compound; system; method; remark; result
Si₀.₅Ge₀.₅(100) with every dimer's Si capped by OH and its Ge by H, the OH groups on alternate sides of the row; "band of the Si-O stretch of O bonded to Mo and Si (mixed with the Mo-O stretch of O bonded to Mo and Si; bend of GeH bonded to three Si; one mode per cell) at the reacting site after the step O-H* + MoO2Cl2 → O-MoO2Cl* + HCl, cell area 1.2 nm²"; PBEsol; "not checked against measurements; one random arrangement of the alloy; the product may have lower forms; rough, from few k-points"; infrared intensity (per cell, summed over both in-plane directions) 27 km/mol
Q³ α-cristobalite SiO₂(101) surface (4.9 SiOH nm⁻²); "band of the rock of CH3 bonded to N (the 2nd highest in wavenumber of 3 such; 3 modes per cell) at the reacting site after the step Ge-O-H* + Hf(NMe2)4 → Ge-O-Hf(NMe2)3* + HNMe2 (earlier: GeCl4 binds at O-H and loses Cl as HCl, then H2O replaces the grafted group's Cl with OH, releasing HCl (three times)), cell area 1.6 nm²"; r2SCAN+rVV10; "not checked against measurements; the product may have lower forms"; infrared intensity (per cell, field normal to the surface) 10 km/mol
clean Si(001)-(2×1) surface; band of the antisymmetric Si-Cl stretch of Cl bonded to Si (one mode per cell) at the reacting site after the step SiCl2(g) → SiCl2* (at neighbouring atoms of two dimers in one row (bare Ge and bare Ge)), cell area 2.4 nm²; r2SCAN+rVV10; "not checked against measurements; the product may have lower forms"; infrared intensity (per cell, field normal to the surface) 50 km/mol
Ru(0001) with a (2×2) O adlayer at quarter-monolayer coverage in hcp hollows; band of the bend of CH bonded to two C and two Ru (one mode per cell) at the reacting site after the step RuCp2 → C10H9Ru* + H* (RuCp2 dissociates at a C-H bond of a ring), cell area 1.0 nm²; rev-vdW-DF2; "not checked against measurements; the product may have lower forms"; infrared intensity (per cell, field normal to the surface) 7.4 km/mol
AlN(10-10) passivated with one NH₂ group on every outermost Al and one H atom on every outermost N; "band of the antisymmetric Si-C stretch of CH3 bonded to Si (mixed with the rock of CH3 bonded to Si; 2 modes per cell) at the reacting site after the step N-H* + SiMe3(NMe2) → N-SiMe3* + HNMe2, cell area 0.9 nm²"; rev-vdW-DF2; "not checked against measurements; the product may have lower forms"; infrared intensity (per cell, field normal to the surface) 1.5 km/mol
amorphous InGaZnO₄ surface with 6.9 OH groups per nm²; "band of the bend of OH bonded to Ga and In (the 2nd highest in wavenumber of 3 such; one mode per cell) at the reacting site before the step O-H* + O-SiH2(NEt2)* → (O)2SiH2* + HNEt2 (earlier: SiH2(NEt2)2 binds at O-H and loses NEt2 as HNEt2), cell area 1.2 nm²"; r2SCAN+rVV10; "not checked against measurements; one small patch, and a learned potential made the glass"; infrared intensity (per cell, field normal to the surface) 1.4 km/mol
β-Si3N4(0001) with 6.0 NH2 and 6.0 NH per nm²; band of the Si-N stretch of NH2 bonded to Hf and Si (3 modes per cell) at the reacting site after the step N-H* + HfI4 → N-HfI3* + HI, 1.5 nm² cell; rev-vdW-DF2; "not checked against measurements; the product may have lower forms"; infrared intensity (per cell, field normal to the surface) 120 km/mol
clean Mo(110) surface; "band of the bend of CH bonded to two C and two Mo (mixed with the C-C stretch of CH bonded to two C and two Mo; C-C stretch of CH bonded to two C and Mo; the 2nd highest in wavenumber of 7 such; one mode per cell) at the reacting site before the step C5H5* + H* → CpH (earlier: CpH dissociates at a bond to H), cell area 1.1 nm²"; rev-vdW-DF2; not checked against measurements; infrared intensity (per cell, field normal to the surface) 0.0 km/mol